Computed values

DFT (r2SCAN) run on TlRhF5 (space group C2/c, no. 15) finished: volume = 17.1 Å³ per atom
DFT (r2SCAN) run on BiCdO3 (space group R3, no. 146) finished: energy of formation = -1.15 eV per atom